With r2SCAN, we obtain for the V_{Ge} defect in alpha-quartz GeO2 (total spin moment of 0 μB in the 0 charge state and 1 μB in the -1 charge state, with a metastable structure in the 0 charge state) (remark: a lower electronic state was found; it has rearranged away from the named sites; one charge is never the lowest (negative U); one vibration describes it poorly; from an extrapolated curve; such values missed their lab check) a Huang Rhys factor (charge -1, from the geometry of charge 0) of 63.
With rev-vdW-DF2, we obtain for subsurface interstitial N under the Co/Si-terminated CoSi(100) surface (the most weakly bound atom of an adsorbed layer of 10.3 N atoms/nm² (8 per cell), with the others left on the surface, most stable site 2.15 to 4.3 Å deep) (remark: this method missed its lab check on pure metals; a whole plane shifted sideways, so it may depend on the slab's size; metastable, as a structure with a displaced host atom lies over 1 eV lower; reference state: metastable, as a structure with another adatom moved lies over 1 eV lower) an energy relative to N on the surface of 1.79 eV.
With r2SCAN ΔSCF on r2SCAN+rVV10 geometries, we obtain for an N atom (in H5N2Si; bonded to H, N and Si) of the adsorbed product of the step O-SiH3* + N2H4 → O-SiH2(NHNH2)* + H2 (earlier: SiH3(NiPr2) binds at O-H and loses NiPr2 as HNiPr2) on α-cristobalite SiO2(101) with 4.9 single silanols per nm² (coverage 0.61 per nm²) (remark: not checked against measurements; the product may have lower forms) a core-level N 1s binding-energy shift (relative to N bonded to 2 H and N in gaseous N2H4) of -0.63 eV, an initial-state part of the N 1s shift (relative to N bonded to 2 H and N in gaseous N2H4) of 0.80 eV and a final-state (screening) part of the N 1s shift (relative to N bonded to 2 H and N in gaseous N2H4) of -1.43 eV.
Calculations on the Be_{Ga}-S_{O} associate in monoclinic Ga2O3 (charge +1, on the Ga site with 4 O at 1.84 to 1.87 Å and the O site with 3 Ga at 1.84 to 1.94 Å, atom: Be with 3 O at 1.60 to 1.65 Å and 1 S at 2.14 Å, part of the defect) with PBEsol ΔSCF on r2SCAN geometries (remark: such values missed their lab check, which had only other elements) yield a core-level Be 1s binding-energy shift (relative to Be on Ga's site at charge -1) of 0.45 eV.
With TASK on r2SCAN+rVV10 geometries, we obtain for an orthorhombic (Pca2_1) HfO2(001) ferroelectric capacitor with Nb-terminated NbN(111) electrodes at zero bias (t_FE = 8 cation layers, B1-NbN strained to the FE lattice, abrupt monodomain model, P vs. cubic fluorite) (remark: the same calculation in r2SCAN+rVV10 missed its lab check; includes any change in the interface's bonding) a change in the electron barrier on polarization switching (pointing away from the electrode minus toward it) of -0.90 eV.
Calculations on a C atom (bonded to 3 H and C; 2.9 Å above the adsorbate-free surface's top heavy atom; one of 2 alike) of intact adsorbed SiH2(NEt2)2 on clean (010)-oriented NiSi surface (Pnma convention, b shorter than a and c) (surface coverage 0.44 nm⁻²) with r2SCAN ΔSCF on r2SCAN+rVV10 geometries (remark: not checked against measurements; the thin slab distorts; the surface is metastable, as it has a lower form) yield a core-level C 1s binding-energy shift (relative to C bonded to 3 H and C in gaseous SiH2(NEt2)2, after adding the adsorbate-free surface's work function) of -0.52 eV, an initial-state part of the C 1s shift (relative to C bonded to 3 H and C in gaseous SiH2(NEt2)2, after adding the adsorbate-free surface's work function) of 1.40 eV and a final-state (screening) part of the C 1s shift (relative to C bonded to 3 H and C in gaseous SiH2(NEt2)2, after adding the adsorbate-free surface's work function) of -1.92 eV.
With RPBE on r2SCAN geometries, we obtain for a single interstitial Mg atom in a-Pd80Si20 (relaxed from the largest voids, site-averaged) (remark: the same calculation in r2SCAN missed its lab check; a learned potential made the glass; other atoms move most in some hops; single hops understate the barrier to diffusion) a barrier of the easiest single hop of 0.81 eV.
Calculations on the Ti_{Hf}-Zr_{Hf} associate in baddeleyite-type HfO2 (charge -2, spin 1, about C1 symmetry, nucleus: Ti with 7 O at 2.14 to 2.34 Å, part of the defect and with the most spin) with r2SCAN on HSE06 geometries yield a net spin on the atom (in its Voronoi cell) of 1.511 electrons.